Simulation summary

According to r²SCAN on HSE06 geometries, a nearest-neighbor Ti_Si–H_i pair in 4H-SiC (4H polytype, charge 0, spin 1/2, on the quasi-cubic site of Si, about Cs symmetry, nucleus: C with 4 Si at 1.89 to 1.91 Å, 5.15 Å from the atom with the most spin) (remark: this charge is never the stable one) has a local spin population from Voronoi analysis of 0.012 electrons.
At the DD-PBE0 on HSE06 geometries level, a nearest-neighbor S_O–V_O pair in m-HfO2 (charge -1, spin 1/2, on the O site with 3 Hf at a mean 2.08 Å and the O site with 3 Hf at a mean 2.08 Å, about C1 symmetry, nucleus: Hf with 7 O at 2.07 to 2.26 Å, 3.09 Å from the atom with the most spin) (remark: this charge is never the stable one) shows a local spin population from Voronoi analysis of 0.174 electrons.